Simulation summary

compound	space group	case	theory	remark	E_vac − EF [eV]
ScHfRhZn	P4mm	(110) surface, 4.6 Å film	DFT-HSE06	-	3.85
(110) AgFeSc2 surface	P4/mmm	d_slab = 4.4 Å	DFT (LDA)	doubtful	3.25
Ni2Cu7	P-31m	(10-10) surface, 15.0 Å film	DFT-HSE06	-	4.21
(10-11) Cr6ZrGe6 surface	P6/mmm	d_slab = 11.5 Å	DFT-r2SCAN	-	4.64
Ni3GeTe2	P63/mmc	atomically thin sheet, 2-layer	r2SCAN+rVV10	-	4.41
(100) Ga3MgBa surface	I-4m2	d_slab = 13.5 Å	DFT-r2SCAN	-	3.43
(11-20) AuInSb2 surface	P3m1	d_slab = 4.3 Å	DFT-PBEsol	-	4.86
(11-20) Zr2Hf surface	P6/mmm	d_slab = 9.9 Å	DFT-r2SCAN	-	4.27
TiMnS4	P2/m	sheet, 1 layer	rVV10	-	5.89
GeSSe	-	substitutional As impurity at the Se site in a sheet, 12.5% As-doped	DFT-r2SCAN	doubtful	4.06
(10-10) Sn2AuCo3 surface	P-3m1	d_slab = 11.2 Å	DFT-PBEsol	-	4.60
(100) Co2B surface	I4/mcm	d_slab = 9.8 Å	DFT-PBEsol	-	4.26
(110) Ni3PdB2 surface	Fmm2	d_slab = 7.5 Å	SCAN+rVV10	-	4.98
HfSeTe	Pm	atomically thin sheet, 1 monolayer	r2SCAN+rVV10+SOC	-	4.89
(100) Al2Mo2Ti surface	P4/mbm	d_slab = 13.5 Å	DFT-r2SCAN	-	4.21
TaSiP	-	slab model of the (100) surface, thickness ≈ 8 Å, indices referred to the ordered cell, V substituted for the outermost Ta	mBEEF	doubtful	5.08